Calculated properties

An O atom (bonded to 3 Ga; 3.84 Å from the defect) at interstitial H (charge -1; as H on metal; nearest metals Ga at 1.5 Å, Ga at 2.5 Å, Ga at 2.8 Å, Ga at 3.0 Å and Ga at 3.2 Å) in amorphous Ga$_{2}$O$_{3}$ was studied in HSE06 on r2SCAN geometries (remark: such values missed their lab check; a learned potential made the glass; usually not the lowest form at this charge; includes a lasting rearrangement of the glass), where its ¹⁷O quadrupole coupling constant (C_Q) equals 6.12 MHz.
Within DD-PBE0 on HSE06 geometries, Ru on Zr's site in monoclinic ZrO2 in P21/c (charge +2, spin 1, about C1 symmetry, nucleus: Ru with 7 O at 1.84 to 2.15 Å, part of the defect and with the most spin) (remark: transition-metal guests' couplings missed their lab check; the ground state is unsure; the orbital term is left out, and may be large) is found to have a one third of the trace of the ¹⁰¹Ru hyperfine tensor of 63.6 MHz and a b(¹⁰¹Ru) [A∥ = a + 2b] of -8.84 MHz.
The Li$_\text{Al}$–Si$_\text{Al}$ pair in AlN (charge 0, C1 symmetry, local vibrational mode: the highest of 2, mainly a stretch of N-Si) was studied in HSE06 at r2SCAN's lattice (remark: may lie within the host's longitudinal optical band), where its harmonic wavenumber ν̃ equals 927 cm^-1.
Within HSE06 on r2SCAN geometries, an In atom (bonded to 6 O; 3.61 Å from the defect) at an O vacancy holding one H (charge +1; as H on metal; the missing O was bonded to 3 In and 1 Zn; nearest metals In at 2.1 Å, Zn at 2.4 Å, In at 2.6 Å, In at 2.7 Å and In at 3.0 Å) in a-InZnO (In:Zn = 2:1) (remark: such values missed their lab check, which had only other elements; a learned potential made the glass; includes a lasting rearrangement of the glass) is found to have a ¹¹⁵In quadrupole coupling C_Q (eQV_zz/h) of -193 MHz.
Within PBEsol ΔSCF on r2SCAN+rVV10 geometries, an N atom (in C4H12NSi; bonded to 2 C and Si) of reacted SiMe3(NMe2) (split into C4H12NSi (on C) and CH3 (on C)) on clean diamond C(100)(2×1), symmetric-dimer reconstruction (coverage 0.99 per nm²) (remark: not checked against measurements; other products may be lower) is found to have a XPS chemical shift of N 1s with respect to N bonded to 2 C and one Si in gaseous (dimethylamino)trimethylsilane of 0.36 eV.
Within binary-encounter-Bethe (BEB) theory on G0W0 levels//ωB97X-D3(BJ), gaseous InCl3(OMe2) (name: trichloro(dimethyl ether)indium) (remark: not checked against measurements) is found to have an electron-impact total ionization cross section (TICS) at 12 eV of 0.320 Å², an electron-impact total ionization cross section (TICS) at 15 eV of 2.90 Å², an electron-impact total ionization cross section (TICS) at 20 eV of 7.69 Å², an electron-impact total ionization cross section (TICS) at 30 eV of 14.4 Å², an electron-impact total ionization cross section (TICS) at 50 eV of 20.2 Å² and an electron-impact total ionization cross section (TICS) at 70 eV of 21.5 Å².
cubic BN (F-43m) with Ge on 1.56% of the N sites (1.3×10²¹ cm⁻³) (periodic array of neutral dopants, at the undoped r2SCAN lattice, site symmetry 3m, no spin-orbit coupling) was studied in DFT (r2SCAN) (remark: not checked against measurements; another form is close in energy, and other methods may prefer it), where its ΔE on doping, lowest split VBM level (majority spin) equals -0.185 eV, its spectral weight w of the lowest-lying sublevel of the majority-spin valence-band edge equals 84 %, its shift due to doping of the second-lowest majority-spin level arising from the splitting of the valence band maximum (VBM) equals 1.763 eV and its spectral weight of the 2nd-lowest sublevel of the split VB edge for majority spin equals 8 %.
Within optB86b-vdW, monolayer SnSe2 on a polar monolayer of α-In2Se3-type In2Te3 (2×2 on √3×√3 cells, rotated by 30°, the polar layer strained to fit, the polar layer's dipole away from SnSe2, which lies on its sixfold side) (remark: not checked against measurements) is found to have a VB edge position relative to E$_{vac}$ on the upper side of -5.862 eV and a CB edge position vs. top vacuum level of -5.432 eV.
Within RPBE//r2SCAN+rVV10, the reaction O-SiH(NMe2)2* + MeOH → O-SiH(NMe2)(OMe)* + HNMe2 (co-reactant's ligand exchange; following O-H* + SiH(NMe2)3 → O-SiH(NMe2)2* + HNMe2; the grafted Si is bonded to one O of the surface) on hydroxylated α-cristobalite SiO$_{2}$(101) (single silanols, 4.9 OH/nm²) (1.63 nm² cell) (remark: not checked against measurements) is found to have a binding energy of the reactant to the surface (negative if bound) of -0.26 eV, a ΔE from infinitely separated reactants to infinitely separated products of -0.57 eV, an E(separated products) − E(separated reactants) at the best site found of -0.66 eV, a reaction energy ΔE$_{r}$ before product desorption, referenced to the separated reactants of -0.48 eV and a ΔE for desorption of the volatile product of -0.10 eV.
Within hybrid DFT (HSE06), O interstitial near the amorphous Al$_{2}$O$_{3}$/amorphous InGaZnO$_{4}$ interface (0.9 Å into the amorphous Al2O3 from interface 2, bonded to 2 O at charge +2, bonded to 3 Al at charge -2) (remark: one site in one model; a metastable level; this method missed its lab check; includes rebonding) is found to have a vertical CTL (-2 → -1) referenced to the VBM of a-InGaZnO$_{4}$ of 0.43 eV, a Franck-Condon relaxation energy in charge state -1 after the vertical transition from -2 of 1.39 eV and a ΔQ (-1/-2) of 7.8 amu^½ Å.
an O vacancy in amorphous In-Ga-Zn oxide (In:Ga:Zn = 3:1:2) (168-atom sample no. 2, Fermi level at the conduction band minimum, against ½O2) was studied in HISS (remark: a learned potential made the glass; not checked against measurements), where its E$_{f}$ at the most stable site (q = +2) equals 2.54 eV.
a regular Ga–O bond near the a-SiO$_{2}$/β-Ga$_{2}$O$_{3}$($\bar{2}$01) interface (0.0 Å into the β-Ga2O3 from interface 1, total charge 0, reaction: Ga-O + HF → Ga-F + H-O) was studied in hybrid DFT (HSE06) (remark: one path at one site in one model; may include a change elsewhere in the stack; not checked against measurements), where its ΔE$_{IS}$ vs. neutral site + HF(g) equals 0.24 eV and its energy of the final state with respect to the neutral site plus free HF equals 0.41 eV.
Si/Ti-terminated TiSi(210) with one outermost Si atom replaced by Mg (axes b < c < a) was studied in BEEF-vdW on rescaled rev-vdW-DF2 geometries (remark: the same calculation in rev-vdW-DF2 missed its lab check on pure metals), where its E$_{f}$(Mg_Si) with respect to solid Mg and Si equals 2.02 eV and its segregation energy ΔE$_{seg}$ referenced to a like site 5.0 Å beneath the surface (negative values favour this site) equals -0.65 eV.
Within DD-r2SCAN + one-dimensional multiphonon theory with HSE06 coupling, Zn on Ga's site next to a vacancy of Ga in zinc-blende GaAs in F-43m (net spin 1 μB at charge -1 and 0 μB at charge -2) (remark: the same atoms are lower as another defect; the spin is unsure; the pair isn't bound at some charges; from an extrapolated curve; other routes probably dominate; such values missed their lab check badly, and real capture can be far faster) is found to have a σ$_{n}$(T = 300 K) for direct multiphonon capture of an electron at a defect of charge -1 of 2e-22 cm².
Within HSE06+rVV10 on r2SCAN+rVV10 geometries, one Y atom on suspended single-layer 1H-MoSe$_{2}$ with a vacancy cluster of one Mo plus three nearest-neighbour Se atoms, cut from the top face (remark: not checked against measurements; assumes that the spin changes freely; leaving the opening costs more) is found to have an E$_{b}$(top→bottom) through the sheet, referenced to the landing site of 0.63 eV, an activation energy for passing through the sheet from below, starting from the landing site of 0.35 eV and a through-sheet diffusion barrier from the deepest site of 0.50 eV.
Within HSE06 on r2SCAN geometries, an O atom (bonded to 2 Ga and 1 Zn; 2.38 Å from the defect) at interstitial H (charge -1; as H on metal; nearest metals Ga at 1.6 Å, Ga at 1.6 Å, Ga at 2.9 Å, Ga at 3.0 Å and Ga at 3.3 Å) in a-GaZnO (Ga:Zn = 5:1) (remark: such values missed their lab check; a learned potential made the glass; usually not the lowest form at this charge) is found to have a ¹⁷O quadrupole coupling constant (C_Q) of 6.71 MHz.
The band of the torsion of NH2 bonded to Si (mixed with the wag of NH2 bonded to Si; bend of NH bonded to two Si; one mode per cell) at the reacting site after the step N-HfCl(NH2)2* + NH3 → N-Hf(NH2)3* + HCl (earlier: HfCl4 binds at N-H and loses Cl as HCl, then NH3 replaces the grafted group's Cl with NH2, releasing HCl (twice)) on β-Si$_{3}$N$_{4}$(0001) with surface densities of 6.0 nm⁻² for NH$_{2}$ and 6.0 nm⁻² for NH (1.5 nm² cell) was studied in rev-vdW-DF2 (remark: not checked against measurements; the product may have lower forms; less sure, as it couples to atoms that were held), where its IR intensity per cell with the field normal to the surface equals 0.1 km/mol.
The Ta$_\text{Hf}$–Zr$_\text{Hf}$ pair in monoclinic HfO$_{2}$ in No. 14 (charge 0, spin 1/2, about C1 symmetry) was studied in DD-PBE0 on HSE06 geometries, where its total net spin on hafnium atoms equals 0.06 electrons, its total net spin on oxygen atoms equals 0.25 electrons, its total net spin on tantalum atoms equals 0.67 electrons and its total net spin on zirconium atoms equals 0.02 electrons.
interstitial O near the interface of amorphous Al2O3 on monolayer MoS2 (0.4 Å into the monolayer MoS2 from interface 1, bonded to 1 S at charge 0, bonded to 2 Al + 1 H at charge -2) was studied in HSE06+D3(BJ) (remark: one site in one model; one charge is only metastable; includes a wider rearrangement of the stack; the defect moves or rebonds away from this site; not converged with the cell's size; its depth differs with its charge; this method missed its lab check), where its (0/-1) charge transition level above the VBM of monolayer MoS$_{2}$ equals 3.30 eV, its thermodynamic (0/-1) charge-state transition level below the CB minimum of single-layer MoS$_{2}$ equals -1.18 eV, its Fermi level above the amorphous Al$_{2}$O$_{3}$ VBM at which charge states 0 and -1 have equal formation energy equals 3.84 eV, its CTL (0/-1) depth below the a-Al$_{2}$O$_{3}$ CBM equals 1.60 eV, its (0/-2) charge transition level above the VBM of monolayer MoS$_{2}$ equals 2.34 eV and its thermodynamic (0/-2) charge-state transition level below the CB minimum of single-layer MoS$_{2}$ equals -0.22 eV.
The band of the symmetric C-H stretch of CH3 bonded to N (5 modes per cell) at the reacting site after the step Hf(NMe2)4 → Hf(NMe2)3* + NMe2* on bare Ir(111) (1.0 nm² cell) was studied in r2SCAN+rVV10 (remark: such values missed their lab check in r2SCAN+rVV10; the product may have lower forms), where its intensity-weighted average harmonic wavenumber equals 2919 cm^-1, its Morse-estimated fundamental ν$_{01}$ equals 2783 cm^-1 and its ν̃_harm with H replaced by ²H equals 2097 cm^-1.
Within r2SCAN+rVV10//rev-vdW-DF2, loss of a C atom from CHC* to the Rh(100) surface, leaving CH* + C* (remark: the same calculation in rev-vdW-DF2 missed its lab check) is found to have a forward barrier E$_{a}$,fwd, referenced to the adsorbed reactant of 1.11 eV.
Within DFT (r2SCAN), interstitial H in amorphous In2O3 (in cells of 150 atoms) (charge +1, as a hydroxyl whose O is bonded to In at 2.22 Å, In at 2.24 Å, In at 2.43 Å, with the next O 2.58 Å from H) (remark: a learned potential made the glass; this method's wavenumbers just missed their lab check) is found to have a harmonic O–H bond-stretching wavenumber of 3660 cm^-1, an O-H bond length of 0.971 Å and a Bader charge on H of 0.56 e.
gaseous V(NtBu)H3 (name: (tert-butylimido)trihydridovanadium) was studied in binary-encounter-Bethe (BEB) theory on G0W0 levels//ωB97X-D3(BJ) (remark: not checked against measurements), where its electron-impact total ionization cross section (TICS) at 100 eV equals 18.3 Å², its electron-impact total ionization cross section (TICS) at 200 eV equals 14.7 Å², its electron-impact total ionization cross section (TICS) at 500 eV equals 8.67 Å² and its electron-impact total ionization cross section (TICS) at 1000 eV equals 5.27 Å².
The etch reaction InF3(s) + 3 Hdmae(g) → In(dmae)3(g) + 3 HF(g) (dmae = 2-dimethylaminoethoxide) of bulk crystalline InF$_{3}$ in R-3c was studied in RPBE//r2SCAN+rVV10 (remark: only r2SCAN+rVV10 has a lab check's verdict), where its energy of the overall reaction per atom removed equals 2.55 eV.